At the HSE06 + SOC level, the interface of In₀.₁₈₇₅Al₀.₁₈₇₅Ga₀.₆₂₅As₀.₅Sb₀.₅ with In₀.₅Al₀.₅As₀.₇₅Sb₀.₂₅ on a (001) InP substrate shows an electron barrier from the first layer into the second of -0.0254 eV, a hole barrier from the first layer into the second of 0.287 eV, a computed first layer's gap of 0.862 eV and a computed second layer's gap of 1.12 eV.
According to r2SCAN+rVV10, rhombohedral BaSnF₆(112̄0)/trigonal ZrS₂(0001) has a work of separation of 0.217 J/m², a shortest distance across of 2.90 Å and an interface dipole of 0.212 eV.
According to r2SCAN+rVV10 with HSE06 band edges, Fm-3m MgS(100) on R-3m NaInSe2(10-14) has a valence offset (film less substrate) of -0.345 eV and a conduction offset (film less substrate) of 1.71 eV.
At the r2SCAN+rVV10 level, Pnnm CuSe2(101) on P-3m1 Mg3Sb2(10-11) (remark: this method failed a lab check: work of separation) shows a work of separation of 0.679 J/m².
According to r2SCAN+rVV10 with HSE06 band edges, the TiSi2-type RuAl₂(101)/orthorhombic SrCaSi(001) interface has a valence offset (film less substrate) of 0.856 eV and a conduction offset (film less substrate) of 0.609 eV.
At the r2SCAN+rVV10 level, cubic HfN(100)/cubic ScN(100) (remark: this method failed a lab check: work of separation) shows a work of separation of 4.02 J/m².
At the r2SCAN+rVV10 level, Ga₂O₃(100) (β-gallia structure) with a Cr(110) overlayer (remark: this method failed a lab check: a work of adhesion's change between two substrates) shows a work of separation of 1.34 J/m², a work of adhesion (at most twice the metal's surface energy) of 1.34 J/m² and a contact angle of 125 degrees.
At the r2SCAN+rVV10 level, rhombohedral Sb₂Te₃(0001)/chalcopyrite AgGaTe₂(110), coincidence cell 2 shows a work of separation of 0.203 J/m², a shortest distance across of 3.55 Å and an interface dipole of 0.0137 eV.